NbOI2-type HfOI2 monolayer, nonpolar reference, at the polar phase's lattice by r²SCAN+rVV10 (remark: not checked against measurements; it has no polar well) → total energy minus that of the polar form 0.0 meV per 8-atom cell
ordered monolayer of NbOI2-type NbOFCl with alternating Cl and F bridges whose metals pair up across Cl, nonpolar reference, at the polar phase's lattice by DFT-PBEsol (remark: not checked against measurements) → total energy minus that of the polar form 23.09 meV per 8-atom cell